Simulation summary

crystal, symmetry, system, functional, remark, result
(001)-oriented Nd2IrAg surface, No. 11, -, r²SCAN, -, r²SCAN adsorption energy of H -0.43 eV
(31-1)-oriented Ni5Zn3Al2 surface, No. 12, slab: large, r²SCAN, -, r²SCAN adsorption energy of H -0.62 eV; r2SCAN-calculated adsorption energy E_ads for CH3 0.59 eV; E_ads(H) − E_ads(CH3) (r²SCAN) -1.20 eV
(210)-oriented BaPtGe surface, No. 198, -, r²SCAN, -, r²SCAN adsorption energy of H -0.49 eV; r2SCAN-calculated adsorption energy E_ads for CH3 0.47 eV; E_ads(H) − E_ads(CH3) (r²SCAN) -0.97 eV
(0001)-oriented Ni3ZnGa3Ge surface, No. 166, slab: large, r²SCAN, -, r²SCAN adsorption energy of H -0.09 eV; r2SCAN-calculated adsorption energy E_ads for CO -0.96 eV; E_ads(H) − E_ads(CO) (r²SCAN) 0.87 eV
(101)-oriented MnP-type iron arsenide surface, No. 62, slab: large, r²SCAN, -, r²SCAN adsorption energy of H -0.21 eV; r2SCAN-calculated adsorption energy E_ads for CO -1.24 eV; E_ads(H) − E_ads(CO) (r²SCAN) 1.03 eV
Ti2CN, No. 123, -, r²SCAN, -, r²SCAN adsorption energy of H -0.02 eV
(201)-oriented NiPd3Hg4 surface, No. 123, slab: large, r²SCAN, -, r²SCAN adsorption energy of H -0.30 eV; r²SCAN adsorption energy of O 1.22 eV; r2SCAN-calculated ΔΔE_ads(H − O) -1.52 eV
(011)-oriented Ti12Mo4N15 surface, No. 42, -, r²SCAN, -, r²SCAN adsorption energy of H -0.48 eV; r²SCAN adsorption energy of N -1.75 eV; r2SCAN-calculated ΔΔE_ads(H − N) 1.27 eV
(123)-oriented Ta5FeRu6 surface, No. 71, -, r²SCAN, -, r²SCAN adsorption energy of H -0.96 eV
(110)-oriented Heusler Ni2NbSn surface, -, slab: large, r²SCAN, -, r²SCAN adsorption energy of H -0.93 eV; r²SCAN adsorption energy of N -1.85 eV; r2SCAN-calculated ΔΔE_ads(H − N) 0.91 eV
Hf4N5, No. 87, slab: large, r²SCAN, −0.34 eV on another face, r²SCAN adsorption energy of H -0.08 eV
(110)-oriented Pd2Cd3In2 surface, No. 72, slab: large, r²SCAN, -, r²SCAN adsorption energy of H 0.15 eV; r2SCAN-calculated adsorption energy E_ads for CO -0.99 eV; E_ads(H) − E_ads(CO) (r²SCAN) 1.15 eV
Mg2Ni3Si, No. 213, slab: large, r²SCAN, -, r²SCAN adsorption energy of H -1.05 eV
Ti2VCN2, I4/mmm, "(001) surface, slab: large", r²SCAN, -, r²SCAN adsorption energy of H 0.51 eV
(001)-oriented BaCu9Ge4 surface, No. 140, -, r²SCAN, -, r²SCAN adsorption energy of H -0.39 eV; r2SCAN-calculated adsorption energy E_ads for OH -0.78 eV; E_ads(H) − E_ads(OH) (r²SCAN) 0.38 eV
CoTe, P-3m1, "(0001) surface, slab: large", r²SCAN, -, r²SCAN adsorption energy of H 0.48 eV; r2SCAN-calculated adsorption energy E_ads for CO -0.04 eV; E_ads(H) − E_ads(CO) (r²SCAN) 0.52 eV